DFT results

Within r2SCAN+SOC, the (100) surface plane of PtPdGe (P4/nmm, no. 129) (film thickness 5.7 Å) is found to have a surface energy γ of 1.39 J/m2.
Within HISS, KAsF<sub>6</sub> (C2/m, no. 12) is found to have a theoretical VBM–CBM gap of 9.56 eV.
The (010) surface plane of SnPb<sub>3</sub>S<sub>4</sub> (C2/m, no. 12) (film thickness 10.4 Å) was studied in SCAN+rVV10 (remark: doubtful: it includes the strain energy of another functional's geometry), where its surface energy γ equals 0.59 J/m2.
Within BEEF-vdW, the (100) surface plane of MgCaGe (P4/nmm, no. 129) (film thickness 13.1 Å) (remark: doubtful: the gap is so narrow that the bands may be crossed or inverted) is found to have a theoretical VBM–CBM gap of 0.07 eV.
The (100) surface plane of NbTlNa<sub>2</sub>O<sub>4</sub> (I-42m, no. 121) (film thickness 11.8 Å) was studied in PBEsol, where its theoretical minimum direct energy gap equals 2.822 eV.
Within WC, the (110) surface plane of PdCoV<sub>2</sub> (P4/mmm, no. 123) (film thickness 5.5 Å) is found to have an electronic density of states near the Fermi level (within about 0.2 eV) of 1.141 states/eV per atom.
Within r²SCAN, the (010) surface of Ru2CoNiGe4 (Cm) (3.7 Å film) is found to have an average nearest-neighbor distance of 2.342 Å, a geometric slab thickness excluding atomic radii of 3.153 Å and a minimum nearest-neighbour distance of 2.289 Å.
Within HSE06, CdBeSe<sub>2</sub> (Pmc2<sub>1</sub>, no. 26) is found to have a theoretical width of the largest electronic gap close to E<sub>F</sub> of 2.498 eV and a theoretical HOMO-LUMO energy gap ΔE<sub>HL</sub> of 2.498 eV.
The (11-20) surface of VTlF2 (R-3m) (8.2 Å film) was studied in r²SCAN (remark: doubtful), where its electron work function equals 2.94 eV.
Within HSE06, the (101) surface plane of WCaO<sub>4</sub> (I4<sub>1</sub>/a, no. 88) (film thickness 14.2 Å) is found to have a theoretical minimum direct energy gap of 5.919 eV.
The (110) surface plane of VGeO<sub>4</sub> (I4<sub>1</sub>md, no. 109) (film thickness 6.6 Å) was studied in PBEsol, where its electron work function equals 5.58 eV.
The (10-10) surface of TaV2 (P63/mmc) (13.1 Å film) was studied in PBEsol, where its surface energy γ equals 3.00 J/m2.
The (110) surface plane of PtCe (Cmcm, no. 63) (film thickness 7.2 Å) was studied in PBEsol, where its net magnetization equals 0.41 μB/atom.
Within LDA, MnCdBr<sub>4</sub> (R-3m, no. 166) is found to have a largest on-site spin moment of 4.335 μB.
The (100) surface plane of BiSc<sub>2</sub>SbO<sub>8</sub> (Cmmm, no. 65) (film thickness 10.0 Å) was studied in r²SCAN, where its electron work function equals 7.47 eV.
A neutral copper interstitial defect (Cu<sub>i</sub>) in HgCdSeTe (P3m1, no. 156) (supercell size: 48 atoms) was studied in r²SCAN (remark: doubtful: the cell, or its vacuum, may be too small for this result), where its maximum atomic displacement in the host lattice equals 1.227 Å.
Within HISS, CaRuB (P4/nmm) is found to have a theoretical VBM–CBM gap of 0.00 eV.
AlScGe (C2/m, no. 12) was studied in HSE12+SOC, where its electronic density of states near the Fermi level (within about 0.2 eV) equals 0.275 states/eV per atom.
Within HSE06, germanium-site cobalt (CoGe) in ZnCu<sub>2</sub>GeTe<sub>4</sub> (I-42m, no. 121) (1/4 substitution) (remark: doubtful: it includes the strain energy of another functional's geometry) is found to have a substitution energy E<sub>sub</sub> of 0.34 eV.
AlMoNiB<sub>2</sub> (C2/m, no. 12) was studied in PBEsol (remark: doubtful: the cell and its end members may not have kept one structure), where its mixing energy relative to Ni<sub>2</sub>AlB<sub>2</sub> and Mo<sub>2</sub>AlB<sub>2</sub> in the Cmmm structure equals 149.8 meV/atom.
Within HSE12s, RhTa<sub>8</sub> (I4/mmm, no. 139) is found to have an electronic density of states near the Fermi level (within about 0.4 eV) of 0.773 states/eV per atom.
Within PBEsol, CdPb<sub>4</sub>Te<sub>5</sub> (C2/m, no. 12) (remark: doubtful: it relaxed to a cell whose proportions differ from the given one's by over 8%) is found to have a m<sub>e</sub>* of 0.13 m₀.
Within HSE06, a neutral vacant chlorine site (VCl) in AgLiCl<sub>2</sub> (I-42d, no. 122) (supercell size: 32 atoms) is found to have a theoretical width of the largest electronic gap close to E<sub>F</sub> of 1.683 eV, a theoretical HOMO-LUMO energy gap ΔE<sub>HL</sub> of 0.954 eV, a cell spin magnetic moment of 1 μB and a largest on-site spin moment of 0.139 μB.
Within PET-OMAD-S (machine-learned potential), full-Heusler BiAuSr<sub>2</sub> is found to have an enthalpy of formation of -0.84 eV per atom.